{"compound": "Y4FeRuNi2", "space_group": "I4/mmm", "method": "PBEsol+SOC", "remark": "doubtful: it includes the strain energy of another functional's geometry", "ΔE_mix vs. P4/mmm Y2RuNi and P4/mmm Y2FeNi [meV per atom]": -12.11}